compound & system & method & remark & Si–Si distance between the attacked center and the leaving atom [Å] & d(Si–F) between the attacked atom and the F from the molecule [Å] & distance between the F of the molecule and the transferred H [Å] & leaving Si–transferred H separation [Å] \\
\hline
H₁₂Si₁₀₈ model of a-Si:H with 10% H & reaction Si-Si + HF → Si-F + H-Si of one molecule with one Si-Si bond, at one 2.49 Å bond picked for a low transition state, with the attacked Si bonded to 4 Si, and the leaving Si to 4 Si at angles of 82°, 111° and 132° to the bond, with the molecule beside it, before it reacts & r2SCAN+rVV10 & a learned potential made the glass & 2.54 & 3.27 & 0.96 & 2.67 \\